DFT results

1. loss of one H atom from adsorbed AlH(CH3)2Cl to the Al/Ir-terminated IrAl(110) surface, leaving Al(CH3)2Cl* and H*: optB88-vdW//rev-vdW-DF2 (remark: this method puts whole depositions too far uphill; a bond is so stretched that an adsorbate may be little more than its pieces) energy of reaction with all species adsorbed separately -0.10 eV
2. hydroxylated m-HfO2(-111) with terminal and bridging OH coverages of 2.3 and 2.3 nm⁻², C atom (bonded to 3 H and Si; one of 2 alike) of intact adsorbed SiMe2(NMe2)2, areal coverage of 0.76 per square nanometer: r²SCAN+rVV10 bond length d(C-H) 1.09 Å, bond length d(C-Si) 1.86 Å, height h above the top non-H atom of the adsorbate-free slab 2.4 Å
3. N2 on a free-standing MoS2 monolayer, molecular adsorption, coverage 0.72 nm⁻²: RPBE-D3//r²SCAN+rVV10 (remark: not checked against measurements) E_slab+ads − E_slab − E_ads,free -0.11 eV
4. amorphous Al2O3 with 7.2×10¹⁴ OH/cm², tricarbonyl(1,3-cyclohexadiene)ruthenium adsorbed, supercell area of 1.11 nm²: transition-state theory on optB88-vdW//r²SCAN+rVV10 (remark: not checked against measurements; one patch of a glass that a learned potential made; the slab has a lower form) Arrhenius activation energy Ea,des for desorption of the intact molecule, T = 250 °C 0.97 eV, base-10 logarithm of the rate constant for desorption of the intact molecule in s⁻¹ at 150 °C 6.7, base-10 logarithm of the rate constant for desorption of the intact molecule in s⁻¹ at 250 °C 9.0, base-10 logarithm of the rate constant for desorption of the intact molecule in s⁻¹ at 350 °C 10.5, base-10 logarithm of the rate constant for desorption of the intact molecule in s⁻¹ at 450 °C 11.5
5. gaseous ReF5⁻, quartet, anion of: rhenium pentafluoride: ωB97X-D3(BJ) Hirshfeld partial charge on rhenium 0.54 e, lowest Hirshfeld partial charge on any F atom -0.34 e, most positive fluorine Hirshfeld atomic charge -0.29 e, unpaired spin population on rhenium from Hirshfeld analysis 2.43, least positive Hirshfeld spin population of any fluorine atom 0.07, maximum Hirshfeld Nα − Nβ on one F atom 0.13
6. bare Cr2O3(01-12) surface, reaction Cr* + WF6(g) → [1 W in Cr's place, with 3 F adsorbed]* + CrF3(g) at a top Cr atom (originally bonded to 5 O), cell area 1.32 nm²: r²SCAN+rVV10 (remark: not checked against measurements) reaction energy of the conversion 0.39 eV
7. the reaction (Cp)* → cyclo[CCHCHCHCH]* + H* on Si-terminated ZrSi2(021) (axes c < a < b): rev-vdW-DF2 (remark: this method missed its lab check) activation barrier relative to the adsorbed reactant 1.07 eV
8. TiN [No. 225], surface step with line direction [010] on the (100) plane, unreconstructed, monatomic step, from vicinal (301), terrace width 6.3 Å: r²SCAN+rVV10 on rescaled PBEsol geometries (remark: this method missed its lab check) step formation energy E_step per unit cell along the step 1110 meV, step formation energy β per unit length 262.1 meV/Å